Q: What does TASK give for carbon substituting for oxygen near the interface of amorphous SiO2 on amorphous InGaZnO4, model 2 (4.0 Å into the amorphous InGaZnO4 from interface 1) (remark: one site in one model; one charge is only metastable; includes a wider rearrangement of the stack; an unsure charge correction; the same calculation in HSE06 missed its lab check)?
A: The +4/+3 trap level above the valence band edge of amorphous InGaZnO4 is 4.11 eV.

Task: estimate the TASK result for missing O atom with 2 F atoms added, near the boundary of amorphous Al2O3 on amorphous InGaZnO4 (0.7 Å into the amorphous InGaZnO4 from interface 2) (remark: one site in one model; the same calculation in HSE06 missed its lab check).
Answer: +2/0 trap level above the valence band edge of amorphous InGaZnO4 0.25 eV